Computed values

BaPt2BiAs (P21/m); r²SCAN; ε″ (interband, 0.5 eV) 50; ε″ (interband, 0.75 eV) 40; ε″ (interband, 1 eV) 32; ε″ (interband, 1.25 eV) 21; ε″ (interband, 1.5 eV) 14; ε″ (interband, 2 eV) 11